compound, method, remark, calculated gap with tail states [eV]
"amorphous In–Si mixed oxide, In:Si = 5:1 in at.%", HISS, a learned potential made the glass; not checked against measurements; larger cells give narrower gaps, 3.33